Simulation summary

r²SCAN predicts that PbCu<sub>2</sub>Ge<sub>3</sub>As<sub>6</sub> (P1, No. 1) has a calculated density of 5.962 g/cm3, a mean NN distance of 2.409 Å, a unit-cell edge length a of 6.958 Å, a b lattice parameter of 6.972 Å, a unit-cell edge length c of 6.998 Å and an average distance from Ge to its 4 nearest neighbors of 2.478 Å. r²SCAN predicts that AlPd<sub>2</sub>HfSr (I-4m2, No. 119) has a calculated density of 7.724 g/cm3, a mean NN distance of 2.794 Å, a unit-cell edge length a of 4.276 Å, a unit-cell edge length c of 11.90 Å and a ⟨d<sub>NN</sub>⟩ (Hf site, 4-fold coordination) of 2.660 Å. r²SCAN gives NiCuHf<sub>2</sub> (Amm2, No. 38) a calculated density of 12.09 g/cm3, a mean NN distance of 2.632 Å, a unit-cell edge length a of 4.091 Å, a b lattice parameter of 3.254 Å, a unit-cell edge length c of 9.889 Å and a ⟨d<sub>NN</sub>⟩ (Cu site, 9-fold coordination) of 2.680 Å. r²SCAN gives AlBaLiSb<sub>2</sub> (I-4m2, No. 119) a calculated density of 4.889 g/cm3, a mean NN distance of 2.942 Å, a unit-cell edge length a of 4.395 Å, a unit-cell edge length c of 14.59 Å and a ⟨d<sub>NN</sub>⟩ (Al site, 8-fold coordination) of 2.932 Å.